Calculated properties

formula, symmetry, case, theory, result
PtPd3Ag2, -, "(001)-oriented film, thickness: approx. 8 Å, indexing: ordered cell, substitution: Au for outermost Ag", MS-B86bl, electronic DOS in a window of about ±0.2 eV centered on the Fermi energy 1.206 states/eV per atom
Ni2PTe2, P63/mmc, "sheet, 2 layers", DFT (LDA), electronic DOS in a window of about ±0.2 eV centered on the Fermi energy 0.550 states/eV per atom
Zr2InN, R-3m, -, DFT-PBEsol, electronic DOS in a window of about ±0.2 eV centered on the Fermi energy 0.432 states/eV per atom; mean Fermi velocity ⟨vF⟩ 3.784 10⁵ m/s
Ru4Ni3, -, "(100) film, about 8 Å thick ({221} on the underlying cubic axes)", DFT-PBEsol, electronic DOS in a window of about ±0.2 eV centered on the Fermi energy 1.427 states/eV per atom
hexagonal LaC8(10-10), P6/mmm, film thickness 8.6 Å, DFT (LDA), electronic DOS in a window of about ±0.2 eV centered on the Fermi energy 0.284 states/eV per atom
orthorhombic Pt5Cu, Cmmm, -, WC, electronic DOS in a window of about ±0.2 eV centered on the Fermi energy 1.050 states/eV per atom
monoclinic SrRhBi, P21/m, -, WC, electronic DOS in a window of about ±0.2 eV centered on the Fermi energy 0.518 states/eV per atom
hexagonal Hf3Co2Zn3, P-62m, -, vdW-DF3-opt1, electronic DOS in a window of about ±0.2 eV centered on the Fermi energy 0.670 states/eV per atom
orthorhombic TiNb2Si6(001), C222, film thickness 19.7 Å, DFT-PBEsol, electronic DOS in a window of about ±0.2 eV centered on the Fermi energy 0.502 states/eV per atom
tetragonal V3B2(100), P4/mbm, film thickness 5.7 Å, DFT-PBEsol, electronic DOS in a window of about ±0.2 eV centered on the Fermi energy 0.900 states/eV per atom
tetragonal Nb2RhCo2, P4/mbm, -, BEEF-vdW, electronic DOS in a window of about ±0.2 eV centered on the Fermi energy 0.807 states/eV per atom
monoclinic TiMoReS6, Cm, -, OFR2, electronic DOS in a window of about ±0.2 eV centered on the Fermi energy 0.184 states/eV per atom
rhombohedral Sc3C(11-20), R-3m, film thickness 4.9 Å, DFT-HSE06, electronic DOS in a window of about ±0.2 eV centered on the Fermi energy 0.693 states/eV per atom
hexagonal ordered Nb2CSi0.5Ge0.5(11-20), P-6m2, film thickness 4.8 Å, DFT-HSE06, electronic DOS in a window of about ±0.2 eV centered on the Fermi energy 0.278 states/eV per atom
MnP-type PtSi(001), -, film thickness 11.8 Å, DFT (LDA), electronic DOS in a window of about ±0.2 eV centered on the Fermi energy 0.299 states/eV per atom
orthorhombic YCo2In, Pmma, -, DFT-PBEsol, electronic DOS in a window of about ±0.2 eV centered on the Fermi energy 1.323 states/eV per atom; spin polarisation in the vicinity of the Fermi level -54.41 %; maximum site-projected spin moment 1.358 μB
monoclinic Au3InGaSb(001), P21/m, film thickness 8.1 Å, HSEsol, electronic DOS in a window of about ±0.2 eV centered on the Fermi energy 0.260 states/eV per atom
NaCl-type PuSb(001), -, film thickness 15.3 Å, DFT-PBEsol, electronic DOS in a window of about ±0.2 eV centered on the Fermi energy 4.818 states/eV per atom; spin polarisation in the vicinity of the Fermi level 97.45 %; maximum site-projected spin moment 4.906 μB
orthorhombic V3Ru5(100), Pbam, film thickness 13.0 Å, DFT-HSE06, electronic DOS in a window of about ±0.2 eV centered on the Fermi energy 0.340 states/eV per atom
Y2CuAs2, P63/mmc, "(11-20) surface, 4.1 Å film", DFT-r2SCAN, electronic DOS in a window of about ±0.2 eV centered on the Fermi energy 0.534 states/eV per atom
Zr5In3, Fmmm, "(110) surface, 5.1 Å film", r2SCAN+rVV10, electronic DOS in a window of about ±0.2 eV centered on the Fermi energy 1.061 states/eV per atom
Sr2PdIn2, -, "(001) film, about 11 Å thick (on the ordered crystal's own axes), with Sn for the outermost In", DFT-r2SCAN, electronic DOS in a window of about ±0.2 eV centered on the Fermi energy 0.469 states/eV per atom
trigonal TaWMo2C4(11-20), P3m1, film thickness 5.8 Å, DFT-PBEsol, electronic DOS in a window of about ±0.2 eV centered on the Fermi energy 0.569 states/eV per atom
cubic NbSi(001), P213, film thickness 5.0 Å, DFT-PBEsol, electronic DOS in a window of about ±0.2 eV centered on the Fermi energy 0.729 states/eV per atom